DFT results

[LC-ωPBE-D3(BJ)/SMD//B3LYP-D4] the aqueous cleavage of the Si-N bond of Si(NHSiH3)2(NH2)-NH2 (a cluster model of silicon nitride) by acid hydrolysis with H3O⁺, 3 further explicit waters, etchant at 1 mol/L, associative path (remark: this method missed its lab check; the vibrations don't confirm a saddle; ωB97M-V's Si-N barriers are far below those from measured etch rates): Gibbs energy barrier at 25 °C (largest rise from the reactants or any minimum reached first) = 25.3 kJ/mol, log10 of the Eyring rate per bond in s⁻¹ (25 °C, 1 mol/L of etchant) = 8.4
[LC-ωPBE-D3(BJ)/SMD//B3LYP-D4] aqueous-phase Si-N cleavage by HF + AcOH in Si(OH)3-N(SiH3)2 (SiN cluster model), 3 further explicit waters, etchant at 1 mol/L, its parts already together, associative path (remark: this method missed its lab check; ωB97M-V's Si-N barriers are far below those from measured etch rates): Gibbs energy barrier at 25 °C (largest rise from the reactants or any minimum reached first) = 65.3 kJ/mol, log10 of the Eyring rate per bond in s⁻¹ (25 °C, 1 mol/L of preassociated etchant) = 1.4
[LC-ωPBE-D3(BJ)/SMD//B3LYP-D4] HF2⁻-induced splitting of the Si–N bond of the water-solvated silicon nitride cluster Si(NH2)2F-NHSiH3, 6 further explicit waters, etchant at 1 mol/L, an alternative to the lowest path found, associative path (remark: this method missed its lab check; ωB97M-V's Si-N barriers are far below those from measured etch rates): Gibbs energy barrier at 25 °C (largest rise from the reactants or any minimum reached first) = 59.3 kJ/mol
[PBE0-D3(BJ)/SMD//B3LYP-D4] aqueous cleavage of the Si-N bond of SiF3-NHSiH3 (a cluster model of silicon nitride) by acetic acid, 3 further explicit waters, etchant at 1 mol/L, associative path (remark: this method missed its lab check; ωB97M-V's Si-N barriers are far below those from measured etch rates): Gibbs energy barrier at 25 °C (largest rise from the reactants or any minimum reached first, even off the path) = 43.5 kJ/mol, log10 of the Eyring rate per bond in s⁻¹ (25 °C, 1 mol/L of etchant) = 5.2